substitutional N on the O site in amorphous Ga-Zn-O (Ga:Zn = 2:1), mean across sites / HSE06 (remark: a learned potential made the glass; not checked against measurements, and a related check on crystals missed) / O vacancy filling energy relative to ½N2 (q = 0 empty, q = -1 filled, EF at the CBM, negative if exothermic): -0.66 eV / O vacancy filling energy relative to ½N2 (q = +2 empty, q = -1 filled, EF at the CBM, negative if exothermic): -1.64 eV